With r2SCAN+U, we obtain for DyYFe$_{2}$O$_{6}$ [Pmc2$_{1}$] a heat of formation of -2.89 eV per atom.